## low-density amorphous InGaZnO4 (4.75 g/cm³), Zn atom (bonded to 3 O at 1.86 to 1.96 Å), pristine structure from quench run 4
r2SCAN results
remark: such values missed their lab check; a learned potential made the glass
quadrupole coupling C_Q of ⁶⁷Zn: 49.5 MHz
field-gradient asymmetry η: 0.45